## La$_{3}$Rh$_{6}$Ge$_{5}$ (space group Pmmn)
r²SCAN results
germanium 4s occupation number per atom: 1.4
germanium 4s band centre (filled states only, Fermi level at zero): -9.13 eV
germanium 4p occupation number per atom: 2.7
germanium 4p band centre (filled states only, Fermi level at zero): -3.36 eV

## MgTe (space group P6$_{3}$/mmc)
r²SCAN+rVV10 results
tellurium 5s occupation number per atom: 1.9
tellurium 5s band centre (filled states only, valence band top at zero): -10.62 eV
tellurium 5p occupation number per atom: 5.3
tellurium 5p band centre (filled states only, valence band top at zero): -2.18 eV

## C$_{35}$H$_{30}$BrFN$_{4}$O$_{4}$ (space group P1)
r²SCAN+rVV10 results
carbon 2p occupation number per atom: 2.7
carbon 2p band centre (filled states only, valence band top at zero): -4.82 eV
hydrogen 1s occupation number per atom: 0.7
hydrogen 1s band centre (filled states only, valence band top at zero): -5.27 eV
oxygen 2p occupation number per atom: 4.6
oxygen 2p band centre (filled states only, valence band top at zero): -3.74 eV

## Ba$_{3}$Sr$_{3}$Sb$_{2}$As$_{4}$ (space group P-62m)
r²SCAN+rVV10 results
barium 5p occupation number per atom: 6.0
barium 5p band centre (filled states only, valence band top at zero): -13.45 eV
antimony 5s occupation number per atom: 1.8
antimony 5s band centre (filled states only, valence band top at zero): -8.49 eV
antimony 5p occupation number per atom: 4.4
antimony 5p band centre (filled states only, valence band top at zero): -1.58 eV

## BiCuPdTe$_{3}$ (space group P2$_{1}$2$_{1}$2$_{1}$)
r²SCAN+rVV10 results
bismuth 6s occupation number per atom: 1.9
bismuth 6s band centre (filled states only, valence band top at zero): -10.91 eV
bismuth 6p occupation number per atom: 2.7
bismuth 6p band centre (filled states only, valence band top at zero): -3.19 eV
copper 3d occupation number per atom: 9.8
copper 3d band centre (filled states only, valence band top at zero): -2.45 eV

## Na$_{4}$CdU$_{3}$N$_{8}$ (space group R-3m)
r²SCAN results
nitrogen 2p occupation number per atom: 3.9
nitrogen 2p band centre (filled states only, valence band top at zero): -2.16 eV

## MnNi$_{4}$ (space group I4/m)
r²SCAN results
manganese 3d occupation number per atom: 5.7
manganese 3d band centre (filled states only, Fermi level at zero): -2.67 eV
nickel 3d occupation number per atom: 8.8
nickel 3d band centre (filled states only, Fermi level at zero): -2.28 eV

## MgNbNi$_{2}$Sn$_{2}$ (space group R3m)
r²SCAN results
tin 5p occupation number per atom: 3.3
tin 5p band centre (filled states only, Fermi level at zero): -2.71 eV

## Rb$_{6}$AuH$_{2}$Cl$_{3}$ (space group C2/m)
r²SCAN+rVV10 results
rubidium 4p occupation number per atom: 6.0
rubidium 4p band centre (filled states only, valence band top at zero): -10.28 eV
gold 5d occupation number per atom: 10
gold 5d band centre (filled states only, valence band top at zero): -1.76 eV
hydrogen 1s occupation number per atom: 1.6
hydrogen 1s band centre (filled states only, valence band top at zero): -0.11 eV

## RbVCl$_{3}$ (space group P6$_{3}$/mmc)
r²SCAN+U+rVV10 results
rubidium 4p occupation number per atom: 6.0
rubidium 4p band centre (filled states only, valence band top at zero): -10.73 eV
vanadium 3d occupation number per atom: 3.7
vanadium 3d band centre (filled states only, valence band top at zero): -1.04 eV
chlorine 3p occupation number per atom: 5.6
chlorine 3p band centre (filled states only, valence band top at zero): -3.65 eV

## SrPdZn$_{2}$In (space group Imm2)
r²SCAN results
palladium 4d occupation number per atom: 9.6
palladium 4d band centre (filled states only, Fermi level at zero): -3.05 eV
zinc 3d occupation number per atom: 10
zinc 3d band centre (filled states only, Fermi level at zero): -7.39 eV
indium 5s occupation number per atom: 1.6
indium 5s band centre (filled states only, Fermi level at zero): -5.57 eV

## CsRbPtTe$_{2}$ (space group Imm2)
r²SCAN+rVV10 results
tellurium 5s occupation number per atom: 1.8
tellurium 5s band centre (filled states only, valence band top at zero): -10.90 eV
tellurium 5p occupation number per atom: 4.7
tellurium 5p band centre (filled states only, valence band top at zero): -2.27 eV

## Y$_{5}$GaTe$_{4}$ (space group I4/m)
r²SCAN+rVV10 results
yttrium 4d occupation number per atom: 2.1
yttrium 4d band centre (filled states only, Fermi level at zero): -3.07 eV
gallium 4s occupation number per atom: 1.2
gallium 4s band centre (filled states only, Fermi level at zero): -6.23 eV
gallium 4p occupation number per atom: 2.7
gallium 4p band centre (filled states only, Fermi level at zero): -1.39 eV

## LaYCo4B4 (space group P4/mmm)
r²SCAN results
cobalt 3d occupation number per atom: 7.8
cobalt 3d band centre (filled states only, Fermi level at zero): -2.38 eV
boron 2p occupation number per atom: 2.5
boron 2p band centre (filled states only, Fermi level at zero): -3.44 eV

## Cs$_{2}$Al$_{2}$O(AsO$_{4}$)$_{2}$ (space group P-1)
r²SCAN results
arsenic 4p occupation number per atom: 1.2
arsenic 4p band centre (filled states only, valence band top at zero): -4.51 eV
oxygen 2p occupation number per atom: 5.1
oxygen 2p band centre (filled states only, valence band top at zero): -2.01 eV

## CaRe$_{3}$(OH)$_{3}$S$_{4}$·3H$_{2}$O (space group P-3)
r²SCAN+rVV10 results
rhenium 5d occupation number per atom: 5.4
rhenium 5d band centre (filled states only, valence band top at zero): -2.91 eV
oxygen 2p occupation number per atom: 5.1
oxygen 2p band centre (filled states only, valence band top at zero): -4.81 eV
hydrogen 1s occupation number per atom: 0.3
hydrogen 1s band centre (filled states only, valence band top at zero): -7.87 eV